C₁₂H₁₀O₂ (P2₁/c) was studied in r2SCAN+rVV10, where its energy offset between the first and second valence bands equals 0.09 eV.